CdZnS2 (P3m1), (11-20) surface, 4.0 Å film by PET-MAD-S 1.6 (machine-learned potential) => surface energy 0.36 J/m2
FeSi-type RuSi (P213), Ge substituting for Si, 1 in 16 by DFT-PBE => substitution energy 0.84 eV
As2In6P3Sb (P-4m2), neutral In self-interstitial (In_i), 24-site supercell, all Δμ = 0 relative to the elemental phases by PET-OMAD-S (machine-learned potential) => formation energy 1.56 eV
CsCl-type InRh(110) (Pm-3m), t_film = 13.5 Å by DFT-PBEsol => density of states within about 0.2 eV of the Fermi level 0.386 states/eV per atom
BiSbSeTe2 (R3m), freestanding sheet, 3-layer slab by r²SCAN+D3(BJ) (remark: doubtful) => ionization potential 5.02 eV
TaNbAs2 (Imm2), (010) surface, 3.4 Å film by DFT (LDA) => ionization potential 5.16 eV
ordered Mg0.5Zn0.5Te (P-4m2), Cd incorporated on the Zn sublattice (Cd_Zn), sublattice concentration 1/8 by hybrid DFT (HSE06) => calculated widest gap near the Fermi level 2.464 eV, calculated gap between filled and empty levels 2.464 eV
ordered Ge0.8Si0.2 (Imma), neutral Si vacancy (V_Si), 30-atom supercell, Si-rich conditions by DFT-PBEsol => formation energy 2.85 eV
ordered Sn0.5Ge0.5Se0.5Te0.5 (R3m) by HSE03 => calculated band gap 0.24 eV
Si8C5Ge3 (P-4), neutral Si vacancy (4-fold site), 32-atom cell, from the pure elements by DFT-PBEsol => formation energy 2.48 eV
C3HfTa2(10-10) (P-3m1), t_film = 11.0 Å by DFT-PBEsol => calculated band gap 0.00 eV
ordered Cd0.6Zn0.4Te (Imm2) by DFT-PBE => formation energy -0.45 eV/atom
C3NbTa2 (P-3m1), N incorporated on the C sublattice (N_C) (next to 3 Nb and 3 Ta), sublattice concentration 1/12 by DFT (r2SCAN) => substitution energy -0.98 eV
CdTi(100) (P4/nmm), t_film = 8.6 Å by DFT-PBEsol => density of states within about 0.2 eV of the Fermi level 1.061 states/eV per atom
potassium phosphide(0001) (P6_3/mmc), t_film = 14.6 Å by DFT (LDA) => electron affinity 2.01 eV
titanium orthosilicate (I4_1md), vanadium incorporated on the Ti sublattice, 25% V substitution by DFT-PBE => lattice constant a 6.212 Å, lattice constant c 5.758 Å, mean distance from the doped site to its 6 nearest neighbours 1.936 Å, change in volume per atom -0.969 %
tetragonal ZrOS (P4/nmm), neutral Zr vacancy, 24-atom cell by DFT-PBE => mean outward shift of the defect site's first shell of neighbours 0.175 Å, largest shift of a host atom 0.176 Å
willemite-II silicon nitride, neutral N vacancy (V_N), cell size N_atoms = 28 by DFT-PBE => calculated widest gap near the Fermi level 1.852 eV, calculated gap between filled and empty levels 0.000 eV [observed: undoped Si3N4 (amorphous): band gap 5.0 eV (stoichiometric)]
lithium iron arsenide (P4/nmm) by r²SCAN+rVV10 => density of states within about 0.4 eV of the Fermi level 0.553 states/eV per atom, spin polarisation near the Fermi level -1.48 %, largest spin moment on one atom 2.269 μB
ordered TiSi0.5Ge0.5, (100) slab, ca. 7 Å thick, in the ordered crystal's own setting, outermost Ti sites occupied by Nb by DFT (LDA) => calculated band gap 0.00 eV
arsenic trisulfide, freestanding sheet by DFT-PBEsol => electron affinity 3.77 eV
Pb3Zr2TiO9 (P3m1) by DFT-PBE => calculated band gap 2.81 eV
ordered W0.5Mo0.5(010) (Imma), t_film = 6.7 Å by DFT (r2SCAN) => work function 4.80 eV
ZrNiSi2 (Pmn21), (010) surface, 17.2 Å film by DFT (LDA) => density of states within about 0.2 eV of the Fermi level 0.414 states/eV per atom